DFT results

| crystal | space group | case | theory | remark | result |
|---|---|---|---|---|---|
| amorphous Ga-Zn oxide (Ga:Zn = 1:1) | - | Zn atom (bonded to 4 O at 1.87 to 2.10 Å), defect-free, quenched sample 2 | LAK on r2SCAN geometries | such values missed their lab check; a learned potential made the glass | electric quadrupole interaction constant C_Q(⁶⁷Zn) -31.1 MHz |
| TMS-functionalized α-cristobalite SiO2(101) with 2.4 O-TMS and 2.4 OH per nm² | - | surface Si atom (bonded to O and 2 C, and to O of the adsorbate; 1.2 Å below the adsorbate-free surface's top heavy atom) beside reacted O3 (turned into CH3O3 (with CH3 from the slab, on Si)), coverage 0.61 per nm² | HSE06 ΔSCF on r2SCAN+rVV10 geometries | its lab check passed, but had no case like this; one of several forms of this termination; other products may be lower | Si 2p3/2 core ionization energy (relative to the vacuum level of the surface with no adsorbate, calibrated using one experimental peak) 106.56 eV; EB(Si 2p3/2) − EB(substrate Si 2p3/2) -1.31 eV |
| Si(100)-(2×1) with H-Si-Si-H surface dimers (one H per dimer atom) | - | PH3 adsorbed, 1.18 nm² cell | rev-vdW-DF2//r2SCAN+rVV10 | not checked against measurements | energy of molecular adsorption, with negative values meaning bound -0.21 eV |
| Ru(10-15): N2H4* → 2 NH2* | - | - | harmonic transition-state theory on RPBE//rev-vdW-DF2 | - | log10 of the forward rate coefficient in s⁻¹ at 200 °C 11.2; log10 of the forward rate coefficient in s⁻¹ at 300 °C 11.6; log10 of the forward rate coefficient in s⁻¹ at 400 °C 11.9; base-10 logarithm of the per-site reverse rate constant in s⁻¹ at 300 °C and unit coverages -11.2; common logarithm of the reaction probability per molecule striking the surface from the gas at 300 °C 0.0 |
| gaseous Hf(NMe2)3(OMe) | - | name: tris(dimethylamido)(methoxo)hafnium | binary-encounter-Bethe (BEB) theory on Hartree-Fock orbitals with an ωB97M-V threshold | not checked against measurements; Hartree-Fock's electronic state may differ from DFT's | total electron-impact ionization cross section at 50 eV 29.4 Å²; total electron-impact ionization cross section at 70 eV 31.5 Å²; total electron-impact ionization cross section at 100 eV 31.0 Å²; total electron-impact ionization cross section at 200 eV 24.9 Å²; total electron-impact ionization cross section at 500 eV 14.8 Å²; total electron-impact ionization cross section at 1000 eV 8.98 Å² |
| O interstitial at the coincidence-site-lattice interface between NiAl(110) and Ta-terminated TaN(0001) with the WC structure | - | one solute atom per 1.51 nm², matched at 13:20 surface cells, rotated by 16.1°, TaN strained by 1.5% and -0.6% | r2SCAN | not checked against measurements; an idealized interface, with no sites tried inside the TaN | lowest segregation energy relative to an interstitial site in bulk NiAl (negative = favored) -2.54 eV |
| CH2CCHCCH2(a) → CH2CCHCCH(a) + H(a) on the Al-terminated (001) face of θ-CuAl2 | - | - | rev-vdW-DF2 | not checked against measurements | reaction energy with each species adsorbed separately 0.70 eV |
| non-crystalline InGaZnO4 with 6.9 surface OH per nm² | - | reaction O-H* + WF6 → O-WF5* + HF (first ligand exchange), 1.16 nm² cell | rev-vdW-DF2//r2SCAN+rVV10 | not checked against measurements; one patch of a glass that a learned potential made | ΔE_rxn from the separated reactants to the separated products, at the most favourable site found -0.75 eV |
| gaseous PtBr2(CO)2 | - | name: dibromodicarbonylplatinum | ωB97X-D3(BJ) | - | net Hirshfeld charge on the Pt atom 0.31 e; Hirshfeld charge per Br atom -0.24 e; Hirshfeld charge per carbonyl ligand 0.09 e |
| (0001) surface of β-Si3N4 bearing 6.0 NH2 and 6.0 NH per square nanometer | - | band of the torsion of NH2 bonded to N (mixed with the skeletal bend at Mo bonded to four F and two N; one mode per cell) at the reacting site after the step N-MoF5* + N2H4 → N-MoF4(NHNH2)* + HF (earlier: MoF6 binds at N-H and loses F as HF; one surface proton had also moved), 1.5 nm² cell | PBEsol | such values missed their lab check in r2SCAN+rVV10; the product may have lower forms; less sure, as it couples to atoms that were held | vibrational frequency in the harmonic approximation 302 1/cm |
| O vacancy in the vicinity of the a-InGaZnO4/a-HfO2 interface | - | 1.1 Å into the amorphous HfO2 from interface 1, total charge +1, reaction: H in the O vacancy → the vacancy + H on a nearby anion | r2SCAN | one path at one site in one model; may include a change elsewhere in the stack; only H's modes are counted; not checked against measurements | ZPE correction to Ea,fwd with ordinary hydrogen (protium) -0.049 eV; change in forward barrier height due to zero-point energy, deuterated -0.034 eV; zero-point shift of the backward barrier, protium -0.162 eV; ΔZPE of the reverse barrier with deuterium -0.115 eV; ZPE correction to the reaction energy (H) 0.113 eV; change in reaction energy due to zero-point energy, deuterated 0.080 eV |
| gas-phase dissociation AsCl2(SMe)⁺ → AsCl2⁺ + SMe | - | - | ωB97M-V//ωB97X-D3(BJ) | not checked against measurements | E_diss at 0 K 1.92 eV |
| rutile tin(IV) oxide | P42/mnm | point defect Ca_Sn, charge -2, no free-carrier scattering, 1e20 defects/cm³, averaged over directions | HSE06 (partly with r2SCAN force constants) + T-matrix and Boltzmann transport | the same calculation in r2SCAN missed its lab check on dopants that give free carriers | lattice thermal conductivity κL at room temperature in the mass-only approximation for defect scattering 42.1 W/mK |
| bare Ru(0001) surface versus a methylated amorphous SiO2 surface used to model SiOCH, with 2.8 Si-CH3 and 1.4 OH per nm² | - | initial uptake of bis(ethylcyclopentadienyl)ruthenium after the inhibitor iodoethane (100 Pa; a full layer wherever it stays), precursor at 10 Pa | transition-state theory on rev-vdW-DF2//r2SCAN+rVV10 (no better than guessing on published processes) | this method missed its lab check on sticking probabilities; first steps on ideal surfaces, not a film's selectivity; one patch of a glass that a learned potential made; the limits are for a further step that takes 1 s or no time; the slab may have a lower form; this approach missed its lab check on selectivity; uptake on Ru(0001) is rough; uptake on SiOCH may be too high | minimum log10 ratio of the uptake rate on Ru(0001) to that on SiOCH at 150 °C 9.7; log10(uptake rate on Ru(0001) / uptake rate on SiOCH) at 150 °C, upper limit 12.7 |
| the aqueous oxidation of the Si-Si bond of Si(SiH3)2(OH)-SiH3 (a cluster model of silicon) by H2O2 | - | 2 further explicit waters, etchant at 1 mol/L, multistep oxidation | PBE0-D3(BJ)/SMD//B3LYP-D4 | this method missed its lab check; the change with temperature is unreliable | log10 of the pseudo-first-order Eyring rate constant per bond in s⁻¹ at 80 °C and 1 mol/L etchant -2.9 |
| gaseous RuCl4 | - | - | ωB97M-V//PBE0-D3(BJ) | a ground state's spin is unsure | energy of the quintet relative to the singlet 29.4 kJ/mol; energy of the triplet relative to the singlet 32.7 kJ/mol |
| nitrogen substituting for oxygen in amorphous indium gallium zinc oxide (In:Ga:Zn = 4:2:3) | - | at an O site originally bonded to Ga at 1.83 Å, Zn at 2.03 Å, In at 2.18 Å | r2SCAN | a learned potential made the glass; not checked against measurements, and a related check on crystals missed; one site in one model | reaction energy for filling the oxygen vacancy with ½N2 (charge state 0 → -1, Fermi level at the CBM, negative if favorable) 0.20 eV; reaction energy for filling the oxygen vacancy with ½N2 (charge state +2 → -1, Fermi level at the CBM, negative if favorable) 0.55 eV |
| TiN(001)/a-Al2O3/TiN(001) MIM stack with an additional O areal density of 5.2 nm⁻² | - | interface 2 | HSE06 | one small model of the interface; this method failed its lab check | oxide conduction band minimum relative to the Fermi level 2.23 eV |
| cubic elemental tantalum | Im-3m | point defect Al_Ta | RPBE | the same calculation in PBEsol missed its lab check | relaxation volume ΔV_rel -2.1 Å3; formation energy sensitivity to equibiaxial tensile strain in the (110) plane, ∂E_form/∂ε 24 meV/%; strain derivative of the defect formation energy under uniaxial tension along [100] 6 meV/% |
| amorphous ternary oxide containing gallium and zinc in a mole ratio of 5 to 1 | - | O atom (bonded to 3 Ga; to 2 Ga and 1 Zn without the defect; 3.87 Å from the defect) at an O vacancy holding one H (charge +1; as H on metal; the missing O was bonded to 2 Ga and 1 Zn; nearest metals Ga at 1.9 Å, Ga at 2.0 Å, Ga at 3.2 Å, Ga at 3.3 Å and Zn at 3.5 Å) | LAK on r2SCAN geometries | such values missed their lab check; a learned potential made the glass | nuclear quadrupole coupling constant C_Q of ¹⁷O 5.14 MHz |
| amorphous oxide with a metal composition of In:Ga:Zn = 2:1:1 | - | In atom (bonded to 5 O; 3.72 Å from the defect) at an O vacancy holding one H (charge +1; as H on metal; the missing O was bonded to 2 Ga and 1 Zn; nearest metals Ga at 1.8 Å, Zn at 1.9 Å, Ga at 2.6 Å, Ga at 2.7 Å and Ga at 3.7 Å) | r2SCAN | not checked against measurements; a learned potential made the glass; without the cell's charged background, about 0.2 eV higher per unit of positive charge; with the core hole its sign may differ | ΔEB(In 1s, initial state) with respect to the pristine-film In average -0.28 eV; ΔEB(In 1s, initial state) with respect to the same site in the defect-free cell 0.01 eV |
| SrHfO3 (perovskite, 8 f.u.) with Y-for-Hf substitution (×1) and interstitial H (×1) | - | lowest arrangement found, stress-free, space group P1, pseudocubic axes a ≤ b ≤ c | r2SCAN+rVV10 | not checked against measurements; includes local shifts around the defects | average polar displacement of Hf along a 0.015 Å; average b-axis polar displacement of hafnium atoms 0.007 Å; average Hf polar off-centering along c 0.004 Å; ionic contribution to the polarization based on formal charges 1.7 μC cm⁻² |
| layered hexagonal (held flat) Al0.67Sc0.33N with Y on 16.7% of the cation sites | - | stress-free, one quasi-random Al24Sc16Y8N48 cell | r2SCAN+rVV10 | - | V/N_cation 24.28 Å3; ratio of lattice constants c/a 1.267 |
| orthorhombic Cd7Sc | Cmcm | r2SCAN structure, axes a < c < b | r2SCAN + spin-orbit coupling + Boltzmann transport with a constant relaxation time | the same calculation in r2SCAN missed its lab check on Hall coefficients for a constant mean free path; the mean Hall coefficient's sign depends on the scattering that is assumed | initial slope dρ_H/dB of the ordinary Hall resistivity for B ∥ a at 295 K (negative if electron-like) -2.31 ×10⁻¹⁰ m³/C; ordinary RH at 295 K (H ∥ b, low-field limit, negative if electron-like) -3.10 ×10⁻¹⁰ m³/C; ordinary part of the weak-field Hall coefficient at 295 K for H//c (RH < 0 if electron-like) -4.14 ×10⁻¹⁰ m³/C; orientationally averaged weak-field ordinary Hall coefficient at 295 K -3.19 ×10⁻¹⁰ m³/C |